Simulation summary

1. RbKPuO4 (Cmcm): DFT (r2SCAN) m*_DOS (electrons) 4.9 m_0, Nc at 300 K 2.7e+20 cm^-3, energy of the next same-spin conduction band above the lowest conduction band 0.13 eV, effective mass (holes) 7.1 m_0, valence band DOS mass 7.8 m_0, effective density of states in the valence band at 300 K 5.5e+20 cm^-3
2. 3R β-CuSCN: DFT (r2SCAN) m*_DOS (electrons) 6.4 m_0, Nc at 300 K 4.1e+20 cm^-3, E_CB2 − E_CB1 1.34 eV, effective mass (holes) 0.87 m_0, valence band DOS mass 1.6 m_0, effective density of states in the valence band at 300 K 5.3e+19 cm^-3
3. monoclinic CsCeGeSe4 (P21): r2SCAN+rVV10 m*_DOS (electrons) 4.2 m_0, Nc at 300 K 2.2e+20 cm^-3, energy of the next same-spin conduction band above the lowest conduction band 0.00 eV, spin splitting between the conduction band edges 0.17 eV, valence band DOS mass 13 m_0, effective density of states in the valence band at 300 K 1.2e+21 cm^-3
4. triclinic ordered Tl2Ge0.5Si0.5Se3 (P1): r2SCAN+rVV10 m*_DOS (electrons) 1.0 m_0, Nc at 300 K 2.6e+19 cm^-3, E_CB2 − E_CB1 0.69 eV, effective mass (holes) 0.81 m_0, valence band DOS mass 1.6 m_0, effective density of states in the valence band at 300 K 5.1e+19 cm^-3
5. olivine-type CaYGaO4: DFT (r2SCAN) m*_DOS (electrons) 0.45 m_0, Nc at 300 K 7.7e+18 cm^-3, E_CB2 − E_CB1 1.03 eV, effective mass (holes) 3.0 m_0, valence band DOS mass 7.4 m_0, effective density of states in the valence band at 300 K 5.1e+20 cm^-3
6. cubic Rb6OSI2 (Fm-3m): r2SCAN+rVV10 m*_DOS (electrons) 0.35 m_0, Nc at 300 K 5.1e+18 cm^-3, E_CB2 − E_CB1 1.15 eV, effective mass (holes) 1.4 m_0, valence band DOS mass 4.9 m_0, effective density of states in the valence band at 300 K 2.7e+20 cm^-3
7. rhombohedral SrMn3(CO3)4 (R32): r2SCAN+U m*_DOS (electrons) 2.6 m_0, Nc at 300 K 1e+20 cm^-3, energy of the next same-spin conduction band above the lowest conduction band 0.07 eV, effective mass (holes) 7.1 m_0, valence band DOS mass 8.3 m_0, effective density of states in the valence band at 300 K 6e+20 cm^-3
8. triclinic C11H15N3O7 (P-1): r2SCAN+rVV10 m*_DOS (electrons) 9.4 m_0, Nc at 300 K 7.2e+20 cm^-3, E_CB2 − E_CB1 0.17 eV, effective mass (holes) 47 m_0, valence band DOS mass 15 m_0, effective density of states in the valence band at 300 K 1.5e+21 cm^-3